Within r2SCAN+rVV10, the reaction Ru(EtCp)2 → C14H17Ru* + H* (by C-H scission, on the surface's metal atoms; Ru(EtCp)2 = bis(ethylcyclopentadienyl)ruthenium) at a full inhibitor layer of methanesulfonic acid (bound by MeSO3H → CH3SO3* + ½ H2; 5.6 per nm²) on bare TiN(100) (1.78 nm² cell) (remark: not checked against measurements; a surface atom is drawn up, over an unknown barrier; from a constrained structure, not a true saddle; its electronic state is in doubt) is found to have an E_TS relative to the separated reactants of 6.08 eV, a barrier height measured from the adsorbed state of 6.75 eV and a shift of the transition-state energy by the inhibitor, inhibited less uninhibited surface, each at its best site of 5.75 eV.
Within rev-vdW-DF2//r2SCAN+rVV10, the reaction CCTBA → Co2(CO)5(C6H10)* + CO (CCTBA = dicobalt hexacarbonyl tert-butylacetylene) at a full inhibitor layer of (dimethylamino)trimethylsilane (bound by SiMe3(NMe2) + H* → SiC3H9* + C2H7N; 0.7 per nm²) on methylated a-SiO2 representing SiOCH, with surface densities of 2.8 nm⁻² for Si-CH3 and 1.4 nm⁻² for OH (1.45 nm² supercell) (remark: not checked against measurements; one patch of a glass that a learned potential made; the slab may have a lower form) is found to have an E_TS relative to the separated reactants of 1.64 eV, a barrier height measured from the adsorbed state of 2.28 eV and a shift of the transition-state energy by the inhibitor, inhibited less uninhibited surface, each at its best site of 0.82 eV.
Within optB88-vdW//r2SCAN+rVV10, the reaction O-[C3H9Si]* + Hf(NMe2)4 → O-Hf(NMe2)3* + [C3H9Si]NMe2 (Hf(NMe2)4 = tetrakis(dimethylamido)hafnium) at a full inhibitor layer of (dimethylamino)trimethylsilane (bound by SiMe3(NMe2) + H* → SiC3H9* + C2H7N; 3.1 per nm²) on hydroxylated monoclinic HfO2(-111) surface with 2.3 terminal and 2.3 bridging OH groups per nm² (1.31 nm² supercell) (remark: not checked against measurements; from a constrained structure, not a true saddle) is found to have an E_TS relative to the separated reactants of 2.69 eV and a barrier height measured from the adsorbed state of 3.59 eV.
Within optB88-vdW//r2SCAN+rVV10, the reaction Ru(tmm)(CO)3 → Ru(tmm)(CO)2* + CO* (Ru(tmm)(CO)3 = tricarbonyl(trimethylenemethane)ruthenium) at a full inhibitor layer of butyltrihydroxysilane (bound by Si(nBu)(OH)3 → SiC4H11O3* + ½ H2; 5.4 per nm²), less one molecule per cell, on bare Cu(111) (1.48 nm² cell) (remark: not checked against measurements; a lower path may exist; a surface atom is drawn up, over an unknown barrier; from a constrained structure, not a true saddle; its electronic state is in doubt; the inhibitors move aside, over an unknown barrier; the reference layer relaxed to a lower form) is found to have an E_TS relative to the separated reactants of 3.37 eV, a barrier height measured from the adsorbed state of 3.90 eV and a shift of the transition-state energy by the inhibitor, inhibited less uninhibited surface, each at its best site of 3.41 eV.
The reaction Hf(NMe2)4 → Hf(NMe2)3* + NMe2* (Hf(NMe2)4 = tetrakis(dimethylamido)hafnium) at a full inhibitor layer of butylsilane (bound by SiH3(nBu) → SiC4H10* + H2; 6.3 per nm²) on bare Ru(0001) (1.57 nm² cell) was studied in rev-vdW-DF2//r2SCAN+rVV10 (remark: not checked against measurements; a surface atom is drawn up, over an unknown barrier; from a constrained structure, not a true saddle; its electronic state is in doubt; the inhibitors move aside, over an unknown barrier; the reference layer relaxed to a lower form), where its E_TS relative to the separated reactants equals 6.53 eV, its barrier height measured from the adsorbed state equals 7.11 eV and its shift of the transition-state energy by the inhibitor, inhibited less uninhibited surface, each at its best site equals 9.09 eV.
The reaction Hf(MeCp)2Me(OMe) → Hf(MeCp)2(OMe)* + Me* (Hf(MeCp)2Me(OMe) = methoxo(methyl)bis(methylcyclopentadienyl)hafnium) at a full inhibitor layer of butanethiol (bound by BuSH → C4H9S* + ½ H2; 6.1 per nm²) on clean (110) facet of W (1.48 nm² supercell) was studied in rev-vdW-DF2//r2SCAN+rVV10 (remark: not checked against measurements; from a constrained structure, not a true saddle), where its E_TS relative to the separated reactants equals 7.43 eV, its barrier height measured from the adsorbed state equals 7.92 eV and its shift of the transition-state energy by the inhibitor, inhibited less uninhibited surface, each at its best site equals 9.97 eV.